DFT results

Q: What does HSE06 ΔSCF on r2SCAN geometries give for a Ga atom (neighbours O at 1.82, 1.83, 1.87 and 1.89 Å; nearest metal Ga at 2.97 Å) in amorphous form of InGaZnO4 (sample 4, generated by quenching, no defect introduced) (remark: not checked against measurements; a learned potential made the glass)?
A: The Ga 2p core-level shift (CLS) from the mean Ga binding energy in the pristine film is -0.09 eV.

Task: estimate the r2SCAN ΔSCF result for a metal with a share of the trapped electrons at interstitial H (charge -1; with two electrons trapped on metals) in amorphous 4:2:3 indium-gallium-zinc oxide (remark: not checked against measurements; a learned potential made the glass; without the cell's charged background, about 0.2 eV higher per unit of positive charge; some sites include a lasting rearrangement of the glass; most sites are probably less stable than at charge +1).
Answer: ΔE_B(Ga 2p) relative to the Ga average in the defect-free film (mean of 4 sites where the atom is Ga) -0.35 eV, min. ΔBE(Ga 2p) (4 Ga sites, vs. mean Ga BE of the defect-free film) -0.55 eV and highest gallium 2p binding-energy shift among the 4 sites occupied by gallium, with that element's mean in the defect-free film taken as zero -0.15 eV